{"formula": "TlGaSSe", "sg": "P3m1", "case": "+2.25% biaxial strain in the (0001) plane", "xc": "PBE+D3(BJ)", "strain perpendicular to the (0001) plane [%]": -1.609}
{"formula": "ScIn3O6", "sg": "R3", "case": "+0.8% biaxial strain in the (0001) plane", "xc": "PBE", "strain perpendicular to the (0001) plane [%]": -0.774}
{"formula": "LiNbO2", "sg": "P63/mmc", "case": "+1% biaxial strain in the (0001) plane", "xc": "PBE", "strain perpendicular to the (0001) plane [%]": -0.308}
{"formula": "nevskite (BiSe)", "case": "+1.6% biaxial strain in the (0001) plane", "xc": "PBE+D3(BJ)", "strain perpendicular to the (0001) plane [%]": -1.883}
{"formula": "Ti2CSn MAX phase", "case": "-0.8% biaxial strain in the (0001) plane", "xc": "PBEsol", "strain perpendicular to the (0001) plane [%]": 0.464}
{"formula": "Na2SeO3", "sg": "P321", "case": "+2.25% biaxial strain in the (0001) plane", "xc": "PBEsol", "strain perpendicular to the (0001) plane [%]": -1.183}
{"formula": "rhombohedral MoS2", "case": "+1% biaxial strain in the (0001) plane", "xc": "PBE+D3(BJ)", "strain perpendicular to the (0001) plane [%]": -0.530}
{"formula": "Hf4Al2CN", "sg": "P-3m1", "case": "-0.8% biaxial strain in the (0001) plane", "xc": "PBE", "strain perpendicular to the (0001) plane [%]": 0.680}
{"formula": "W2Se3Te", "sg": "P3m1, #156", "case": "+2% biaxial strain in the (0001) plane", "xc": "rev-vdW-DF2", "strain perpendicular to the (0001) plane [%]": -0.909}
{"formula": "Ge2Y2Te5", "sg": "P-3m1, #164", "case": "-1.5% biaxial strain in the (0001) plane", "xc": "rev-vdW-DF2", "strain perpendicular to the (0001) plane [%]": 1.113}
{"formula": "AgCaGe", "sg": "P-62m, #189", "case": "+0.5% biaxial strain in the (0001) plane", "xc": "r2SCAN", "strain perpendicular to the (0001) plane [%]": -0.405}
{"formula": "TiBi2MgO6", "sg": "R3, #146", "case": "+1.6% biaxial strain in the (0001) plane", "xc": "LDA", "strain perpendicular to the (0001) plane [%]": -1.147}